Relaxed structures from a DFT study of MeOH adsorbed on bare rutile GeO2(110)

They can include metastable forms and reference structures, such as a clean host or a free molecule. Learned potentials proposed many of the starting structures, and made any amorphous part.

A slab (CGe48H4O97), relaxed in r2SCAN+rVV10 with the first 72 atoms held:
150
Lattice="10.6193 0 0 3.3333 10.0826 0 0 0 29" pbc="T T F"
O 6.471 0.84 5
O 8.796 2.521 5
O 11.121 4.201 5
O 2.828 5.881 5
O 5.153 7.562 5
O 7.479 9.242 5
Ge 5.308 0 6.067
Ge 7.633 1.681 6.067
Ge 9.959 3.361 6.067
Ge 12.284 5.041 6.067
Ge 3.99 6.722 6.067
Ge 6.316 8.402 6.067
O 8.778 0.096 6.162
O 4.163 1.584 6.163
O 11.103 1.776 6.162
O 6.489 3.264 6.163
O 2.809 3.457 6.162
O 8.814 4.944 6.163
O 5.135 5.137 6.162
O 11.139 6.625 6.163
O 7.46 6.818 6.162
O 2.846 8.305 6.163
O 9.786 8.498 6.162
O 5.171 9.986 6.163
Ge 10.618 0 6.459
Ge 2.324 1.68 6.459
Ge 4.649 3.361 6.459
Ge 6.975 5.041 6.459
Ge 9.3 6.722 6.459
Ge 11.626 8.402 6.459
O 6.47 0.84 7.44
O 8.796 2.52 7.44
O 11.121 4.2 7.44
O 2.827 5.881 7.44
O 5.153 7.561 7.44
O 7.478 9.242 7.44
O 10.617 0 8.256
O 2.323 1.68 8.256
O 4.649 3.361 8.256
O 6.974 5.041 8.256
O 9.299 6.722 8.256
O 11.625 8.402 8.256
Ge 6.47 0.84 9.282
Ge 8.795 2.52 9.282
Ge 11.121 4.2 9.282
Ge 2.827 5.881 9.282
Ge 5.152 7.561 9.282
Ge 7.478 9.242 9.282
O 8.347 0.692 9.391
O 4.593 0.988 9.39
O 10.672 2.372 9.391
O 6.918 2.668 9.39
O 2.378 4.053 9.391
O 9.244 4.349 9.39
O 4.704 5.733 9.391
O 11.569 6.029 9.39
O 7.029 7.413 9.391
O 3.276 7.71 9.39
O 9.355 9.094 9.391
O 5.601 9.39 9.39
Ge 1.161 0.84 9.512
Ge 3.486 2.52 9.512
Ge 5.811 4.201 9.512
Ge 8.137 5.881 9.512
Ge 10.462 7.562 9.512
Ge 12.788 9.242 9.512
O 10.617 -0.001 10.677
O 2.323 1.68 10.677
O 4.649 3.36 10.677
O 6.974 5.041 10.677
O 9.3 6.721 10.677
O 11.625 8.402 10.677
O 11.102 4.201 11.248
O 2.824 5.89 11.245
O 7.472 9.248 11.246
O 6.475 0.858 11.251
O 8.788 2.528 11.267
O 5.147 7.569 11.251
Ge 5.31 0.006 12.396
Ge 9.941 3.354 12.448
Ge 12.278 5.041 12.392
Ge 3.986 6.727 12.413
Ge 6.312 8.408 12.413
O 8.741 0.147 12.535
O 4.195 1.536 12.542
Ge 7.643 1.693 12.453
O 11.066 1.826 12.533
O 2.769 3.511 12.513
O 5.093 5.196 12.521
O 11.174 6.578 12.542
O 7.417 6.875 12.521
O 2.88 8.258 12.545
O 9.746 8.553 12.514
O 5.205 9.938 12.545
Ge 10.612 0.006 12.646
Ge 2.319 1.686 12.64
O 6.518 3.224 12.559
Ge 4.641 3.367 12.632
O 8.842 4.904 12.559
Ge 6.967 5.05 12.636
Ge 9.295 6.732 12.632
Ge 11.62 8.408 12.643
O 11.149 4.199 13.647
O 6.46 0.814 13.653
O 8.803 2.511 13.724
O 2.833 5.88 13.667
O 5.154 7.561 13.673
O 7.477 9.236 13.668
O 10.61 0.011 14.492
O 2.31 1.699 14.487
O 4.6 3.4 14.473
O 6.934 5.096 14.487
O 9.275 6.781 14.473
O 11.611 8.417 14.488
Ge 6.45 0.845 15.44
Ge 11.124 4.223 15.429
Ge 2.828 5.896 15.46
Ge 5.143 7.575 15.465
Ge 7.466 9.245 15.461
Ge 8.772 2.55 15.623
O 6.884 2.625 15.609
O 9.301 4.371 15.606
O 4.61 0.943 15.741
O 11.607 5.998 15.738
O 8.267 0.744 15.759
Ge 1.143 0.868 15.844
O 10.643 2.467 15.771
O 2.338 4.126 15.779
Ge 5.791 4.19 15.804
O 4.673 5.798 15.796
Ge 8.152 5.894 15.804
O 6.977 7.462 15.799
O 3.309 7.671 15.763
O 9.297 9.154 15.782
O 5.63 9.347 15.761
Ge 3.471 2.529 15.859
Ge 10.457 7.577 15.857
Ge 12.761 9.272 15.855
O 10.592 0.041 16.926
O 2.312 1.687 16.932
O 4.652 3.365 16.917
O 7.048 4.935 16.912
O 9.297 6.711 16.919
O 11.622 8.405 16.933
H 7.892 3.678 17.533
O 8.474 2.841 17.569
H 10.103 3.945 18.293
H 10.216 2.152 18.414
C 9.565 3.018 18.506
H 9.132 3.068 19.502

A slab (CGe48H4O97), relaxed in r2SCAN+rVV10 with the first 72 atoms held:
150
Lattice="10.6193 0 0 3.3333 10.0826 0 0 0 29" pbc="T T F"
O 6.471 0.84 5
O 8.796 2.521 5
O 11.121 4.201 5
O 2.828 5.881 5
O 5.153 7.562 5
O 7.479 9.242 5
Ge 5.308 0 6.067
Ge 7.633 1.681 6.067
Ge 9.959 3.361 6.067
Ge 12.284 5.041 6.067
Ge 3.99 6.722 6.067
Ge 6.316 8.402 6.067
O 8.778 0.096 6.162
O 4.163 1.584 6.163
O 11.103 1.776 6.162
O 6.489 3.264 6.163
O 2.809 3.457 6.162
O 8.814 4.944 6.163
O 5.135 5.137 6.162
O 11.139 6.625 6.163
O 7.46 6.818 6.162
O 2.846 8.305 6.163
O 9.786 8.498 6.162
O 5.171 9.986 6.163
Ge 10.618 0 6.459
Ge 2.324 1.68 6.459
Ge 4.649 3.361 6.459
Ge 6.975 5.041 6.459
Ge 9.3 6.722 6.459
Ge 11.626 8.402 6.459
O 6.47 0.84 7.44
O 8.796 2.52 7.44
O 11.121 4.2 7.44
O 2.827 5.881 7.44
O 5.153 7.561 7.44
O 7.478 9.242 7.44
O 10.617 0 8.256
O 2.323 1.68 8.256
O 4.649 3.361 8.256
O 6.974 5.041 8.256
O 9.299 6.722 8.256
O 11.625 8.402 8.256
Ge 6.47 0.84 9.282
Ge 8.795 2.52 9.282
Ge 11.121 4.2 9.282
Ge 2.827 5.881 9.282
Ge 5.152 7.561 9.282
Ge 7.478 9.242 9.282
O 8.347 0.692 9.391
O 4.593 0.988 9.39
O 10.672 2.372 9.391
O 6.918 2.668 9.39
O 2.378 4.053 9.391
O 9.244 4.349 9.39
O 4.704 5.733 9.391
O 11.569 6.029 9.39
O 7.029 7.413 9.391
O 3.276 7.71 9.39
O 9.355 9.094 9.391
O 5.601 9.39 9.39
Ge 1.161 0.84 9.512
Ge 3.486 2.52 9.512
Ge 5.811 4.201 9.512
Ge 8.137 5.881 9.512
Ge 10.462 7.562 9.512
Ge 12.788 9.242 9.512
O 10.617 -0.001 10.677
O 2.323 1.68 10.677
O 4.649 3.36 10.677
O 6.974 5.041 10.677
O 9.3 6.721 10.677
O 11.625 8.402 10.677
O 6.467 0.848 11.245
O 11.115 4.207 11.246
O 7.459 9.242 11.248
O 8.79 2.528 11.251
O 2.833 5.899 11.25
O 5.145 7.569 11.267
Ge 5.301 0 12.393
Ge 7.629 1.686 12.413
Ge 9.955 3.366 12.413
Ge 12.286 5.047 12.396
Ge 6.299 8.395 12.448
O 8.736 0.155 12.522
O 4.197 1.537 12.542
O 11.06 1.834 12.521
O 6.523 3.216 12.545
O 2.77 3.511 12.514
O 8.848 4.896 12.545
O 5.098 5.188 12.535
O 11.171 6.577 12.542
Ge 4 6.734 12.453
O 7.423 6.868 12.533
O 9.746 8.553 12.513
Ge 10.611 0.009 12.636
Ge 2.319 1.69 12.633
Ge 4.644 3.366 12.643
Ge 6.969 5.048 12.646
Ge 9.295 6.727 12.64
O 2.875 8.265 12.559
Ge 11.617 8.408 12.632
O 5.199 9.944 12.558
O 7.506 9.241 13.647
O 6.476 0.839 13.667
O 8.797 2.519 13.673
O 11.12 4.194 13.668
O 2.817 5.856 13.653
O 5.16 7.552 13.724
O 10.577 0.055 14.487
O 2.3 1.739 14.474
O 4.635 3.375 14.488
O 6.967 5.052 14.492
O 9.287 6.74 14.487
O 11.577 8.441 14.473
Ge 2.807 5.886 15.44
Ge 7.481 9.264 15.429
Ge 6.471 0.854 15.46
Ge 8.786 2.533 15.465
Ge 11.109 4.203 15.461
Ge 5.129 7.59 15.623
O 3.241 7.666 15.608
O 5.658 9.412 15.607
O 4.63 0.957 15.739
O 11.586 5.984 15.741
O 8.316 0.756 15.796
Ge 1.175 0.852 15.804
O 10.62 2.42 15.799
O 6.952 2.63 15.763
O 2.321 4.112 15.782
O 9.273 4.305 15.761
O 4.625 5.785 15.758
Ge 8.12 5.909 15.844
O 7 7.508 15.771
O 9.314 9.167 15.779
Ge 12.768 9.231 15.804
Ge 3.481 2.536 15.857
Ge 5.785 4.23 15.855
Ge 10.448 7.57 15.858
O 2.321 1.67 16.919
O 4.646 3.363 16.933
O 6.949 5.082 16.926
O 9.289 6.728 16.931
O 11.628 8.406 16.917
O 3.405 9.975 16.912
H 4.253 8.717 17.537
O 4.829 7.876 17.569
H 6.472 8.955 18.303
H 6.557 7.161 18.421
C 5.919 8.036 18.511
H 5.48 8.09 19.505
